Relaxed structures from a DFT study of the reaction Ti(N(CH3)2)2Cl2* → Ti(N(CH3)2)2Cl* + Cl* on Al-terminated γ-TiAl(110) precovered with 3.7 CH3CH(CH2)CH3 per nm²

They can include metastable forms and reference structures, such as a clean host or a free molecule. Learned potentials proposed many of the starting structures, and made any amorphous part.

A slab (Al48C20H45Ti36), relaxed in rev-vdW-DF2 with the first 48 atoms held:
149
Lattice="12.1905 0 0 -4.0635 11.2331 0 0 0 30" pbc="T T F"
Al 0 1.404 6
Al 4.064 1.404 6
Al 8.127 1.404 6
Al 0 4.212 6
Al 4.064 4.212 6
Al 8.127 4.212 6
Al 0 7.021 6
Al 4.064 7.021 6
Al 8.127 7.021 6
Al 0 9.829 6
Al 4.064 9.829 6
Al 8.127 9.829 6
Ti 2.032 0 7.404
Ti 6.095 0 7.404
Ti 10.159 0 7.404
Ti 2.032 2.808 7.404
Ti 6.095 2.808 7.404
Ti 10.159 2.808 7.404
Ti -2.032 5.617 7.404
Ti 2.032 5.617 7.404
Ti 6.095 5.617 7.404
Ti -2.032 8.425 7.404
Ti 2.032 8.425 7.404
Ti 6.095 8.425 7.404
Al 0 1.404 8.808
Al 4.064 1.404 8.808
Al 8.127 1.404 8.808
Al 0 4.212 8.808
Al 4.064 4.212 8.808
Al 8.127 4.212 8.808
Al 0 7.021 8.808
Al 4.064 7.021 8.808
Al 8.127 7.021 8.808
Al 0 9.829 8.808
Al 4.064 9.829 8.808
Al 8.127 9.829 8.808
Ti 2.032 0 10.212
Ti 6.095 0 10.212
Ti 10.159 0 10.212
Ti 2.032 2.808 10.212
Ti 6.095 2.808 10.212
Ti 10.159 2.808 10.212
Ti -2.032 5.617 10.212
Ti 2.032 5.617 10.212
Ti 6.095 5.617 10.212
Ti -2.032 8.425 10.212
Ti 2.032 8.425 10.212
Ti 6.095 8.425 10.212
Al -0.01 1.41 11.606
Al 4.065 1.396 11.638
Al 8.121 1.403 11.646
Al 4.059 4.215 11.605
Al 8.128 4.205 11.592
Al -0.003 7.032 11.617
Al 4.073 7.027 11.626
Al 8.131 7.01 11.634
Al 0.001 9.822 11.624
Al 4.071 9.821 11.627
Al 0.009 4.209 11.652
Al 8.128 9.85 11.651
Ti 2.048 0.015 13.021
Ti 2.038 2.797 13.011
Ti 6.07 2.793 13.018
Ti -2.004 5.606 13.022
Ti 2.044 5.631 13.024
Ti 6.098 5.6 13.001
Ti -2.067 8.431 13.018
Ti 2.052 8.423 13.047
Ti 2.028 11.219 13.046
Ti 10.126 0.015 13.051
Ti 10.145 2.824 13.053
Ti 6.151 8.429 13.058
Al -0.029 1.435 14.29
Al 4.036 4.216 14.31
Al 8.119 4.197 14.258
Al -0.054 7.065 14.327
Al -0.024 9.813 14.341
Al 4.1 9.802 14.348
Al 4.106 7.014 14.358
Al 8.042 9.852 14.641
Al 8.077 1.418 14.709
Al -0.039 4.238 14.689
Al 7.966 6.963 14.705
Al 4.397 1.372 14.85
H -2.616 10.91 16.349
H 5.777 5.232 16.368
H 1.457 3.469 16.545
C -3.497 10.267 16.522
C 0.579 4.136 16.617
C 7.661 1.459 16.681
H 8.826 5.616 16.741
H 1.598 6.043 16.653
C 8.246 6.556 16.676
H 7.141 0.49 16.818
H 2.753 1.529 16.786
C 3.855 1.637 16.787
H 6.876 2.234 16.783
H 9.826 3.195 16.761
H 11.239 0.524 16.865
H -0.891 6.484 16.856
H 4.035 2.718 16.968
H 8.948 7.337 17.025
H -3.108 9.347 16.995
H 0.524 10.133 16.974
H 6.07 9.54 17.139
H -0.175 3.592 17.213
C 0.976 5.432 17.341
C 6.147 5.269 17.405
H 6.414 7.381 17.468
C 7.696 10.969 17.451
H 9.48 0.859 17.613
H 6.688 4.328 17.594
C 7.042 6.488 17.634
C -0.254 6.255 17.73
C 8.709 1.62 17.784
C 9.395 2.982 17.753
H 5.547 0.967 17.933
H -0.981 10.374 17.9
C 0.101 10.58 17.893
C 4.455 0.847 17.964
H 8.681 3.785 17.989
C 6.65 9.983 17.967
H 5.273 5.291 18.078
H 0.027 7.21 18.201
H 0.965 1.206 18.265
H 2.743 4.576 18.3
H -0.886 5.695 18.44
H 10.206 3.036 18.497
H 7.152 9.166 18.506
C 0.262 0.439 18.622
C 1.833 5.131 18.576
H 0.554 10.048 18.745
H 5.944 10.451 18.668
H 2.137 6.058 19.091
C 7.516 6.51 19.096
H 7.655 0.363 19.238
C 8.107 1.366 19.173
H -3.235 10.947 19.231
H 11.718 0.931 19.281
C 3.994 1.428 19.308
H 1.272 4.511 19.296
H 8.109 5.609 19.321
H 8.155 7.382 19.302
H 2.902 1.348 19.427
H 7.318 2.104 19.396
H 4.262 2.493 19.386
H 6.663 6.536 19.793
H 8.873 1.446 19.961
H 4.466 0.898 20.151
